Simulation summary

Within LAK on r²SCAN geometries, an O atom (bonded to 2 Ga and 1 Zn; 2.67 Å from the defect) at an O vacancy holding one H (charge +1; as H on metal; the missing O was bonded to 1 In and 2 Zn; nearest metals Zn at 1.8 Å, In at 2.2 Å, Zn at 2.9 Å, Ga at 3.1 Å and Ga at 3.2 Å) in InGaZnO4 in a low-density amorphous state at 5.24 g/cm³ (remark: such values missed their lab check; a learned potential made the glass) is found to have an electric quadrupole coupling constant C_Q of the O-17 nucleus of -4.41 MHz.